monoclinic In<sub>3</sub>PAsSb (space group No. 6), -1% biaxial strain in the (001) plane; r2SCAN; energy relative to the unstrained cell: 2.209 meV/atom; mean in-plane stress, positive in tension: -1.190 GPa
CrNbCN (space group P4/mmm), +0.8% biaxial strain in the (001) plane; SevenNet-l3i5 (machine-learned potential); energy relative to the unstrained cell: 2.655 meV/atom; mean in-plane stress, positive in tension: 5.133 GPa
tetragonal Bi<sub>2</sub>O<sub>2</sub>Te (space group No. 139), +1.5% shear strain between [100] and [001]; r2SCAN-L; energy relative to the unstrained cell: 0.273 meV/atom; shear stress: 0.361 GPa
orthorhombic Hg<sub>5</sub>STe<sub>4</sub> (space group No. 44), +3% biaxial strain in the (010) plane, other dimensions held; Stillinger-Weber (force field); energy relative to the unstrained cell: 17.68 meV/atom; mean in-plane stress, positive in tension: 2.821 GPa
tetragonal Ga<sub>2</sub>Se<sub>2</sub>Te (space group No. 109), +1.5% biaxial strain in the (001) plane, other dimensions held; r2SCAN; energy relative to the unstrained cell: 2.482 meV/atom; mean in-plane stress, positive in tension: 1.005 GPa
hexagonal TaB<sub>2</sub>, +1.5% biaxial strain in the (10-10) plane; MACE-MPA-0 (machine-learned potential); energy relative to the unstrained cell: 6.669 meV/atom; mean in-plane stress, positive in tension: 7.450 GPa
tetragonal MgCdZn<sub>2</sub>S<sub>4</sub> (space group No. 121), +2.25% biaxial strain in the (001) plane; PET-OMAD-S (machine-learned potential); energy relative to the unstrained cell: 4.343 meV/atom; mean in-plane stress, positive in tension: 1.427 GPa
orthorhombic Sn<sub>4</sub>Ge<sub>3</sub>Si<sub>3</sub> (space group No. 44), -1.5% biaxial strain in the (001) plane; PET-OMat-S (machine-learned potential); energy relative to the unstrained cell: 3.361 meV/atom; mean in-plane stress, positive in tension: -1.306 GPa
Cd3CaO4 (space group Cmmm), +1% biaxial strain in the (001) plane; optB88-vdW; energy relative to the unstrained cell: 1.970 meV/atom; mean in-plane stress, positive in tension: 2.246 GPa
orthorhombic Nb<sub>4</sub>Mn<sub>3</sub>Fe (space group No. 47), +1.6% biaxial strain in the (010) plane; PET-OMat-S (machine-learned potential); energy relative to the unstrained cell: 6.333 meV/atom; mean in-plane stress, positive in tension: 4.310 GPa
D019 Fe<sub>3</sub>Ga, +3% biaxial strain in the (0001) plane; GAM (remark: doubtful); energy relative to the unstrained cell: 16.08 meV/atom; mean in-plane stress, positive in tension: 7.146 GPa
Ti5Cr (space group Cmmm), +4.5% shear strain between [001] and [010]; MACE-MPA-0 (machine-learned potential); energy relative to the unstrained cell: 3.528 meV/atom; shear stress: 1.578 GPa
monoclinic YAlCl<sub>6</sub> (space group No. 5), -1% biaxial strain in the (001) plane; rev-vdW-DF2; energy relative to the unstrained cell: 1.391 meV/atom; mean in-plane stress, positive in tension: -0.622 GPa
monoclinic Ba<sub>6</sub>Sr<sub>5</sub>CaMg<sub>4</sub> (space group No. 12), -1% biaxial strain in the (010) plane; PBEsol (remark: doubtful); energy relative to the unstrained cell: 0.380 meV/atom
tetragonal Sr<sub>4</sub>Au<sub>3</sub>Sb (space group No. 139), -1% biaxial strain in the (001) plane; PET-OMAD-S (machine-learned potential); energy relative to the unstrained cell: 1.379 meV/atom; mean in-plane stress, positive in tension: -0.793 GPa
Mg2Sc2Pt3 (space group R-3m), -1.5% biaxial strain in the (0001) plane; PET-OMAD-S (machine-learned potential); energy relative to the unstrained cell: 5.330 meV/atom; mean in-plane stress, positive in tension: -3.116 GPa
tetragonal Na<sub>2</sub>TlNbO<sub>4</sub> (space group No. 121), +2% biaxial strain in the (110) plane; MACE-MPA-0+D3(BJ) (machine-learned potential); energy relative to the unstrained cell: 1.299 meV/atom; mean in-plane stress, positive in tension: 0.611 GPa
Ga5Al2P4Sb3 (space group R3m), +1.2% biaxial strain in the (10-10) plane; PET-OMAD-S (machine-learned potential); energy relative to the unstrained cell: 2.522 meV/atom; mean in-plane stress, positive in tension: 1.417 GPa
tetragonal K<sub>2</sub>CuAuCl<sub>6</sub> (space group No. 139), +0.5% biaxial strain in the (001) plane; PBEsol; energy relative to the unstrained cell: 0.048 meV/atom; mean in-plane stress, positive in tension: 0.309 GPa
Ti5Co4Ag (space group P4/mmm), +1.5% uniaxial strain along [110]; EAM (force field) (remark: doubtful: it relaxed to a cell whose proportions differ from the given one's by over 8%); energy relative to the unstrained cell: 0.630 meV/atom; uniaxial stress, positive in tension: 0.820 GPa
orthorhombic C<sub>2</sub>H<sub>6</sub>Cl<sub>5</sub>SeTa (space group No. 36), +1.12% shear strain between [001] and [100]; MACE-MPA-0+D3(BJ) (machine-learned potential); energy relative to the unstrained cell: -0.002 meV/atom; shear stress: -0.014 GPa
monoclinic NaMg<sub>2</sub>AlSeS<sub>3</sub> (space group No. 8), +2% biaxial strain in the (010) plane; PET-OMat-S (machine-learned potential); energy relative to the unstrained cell: 3.481 meV/atom; mean in-plane stress, positive in tension: 1.173 GPa
orthorhombic In<sub>2</sub>TeSe (space group No. 69), -0.75% biaxial strain in the (010) plane; SCAN+rVV10; energy relative to the unstrained cell: 0.682 meV/atom; mean in-plane stress, positive in tension: -0.470 GPa
triclinic TaNb<sub>3</sub>P<sub>8</sub> (space group No. 1), +3.6% biaxial strain in the (001) plane; r2SCAN; energy relative to the unstrained cell: 37.16 meV/atom; mean in-plane stress, positive in tension: 9.680 GPa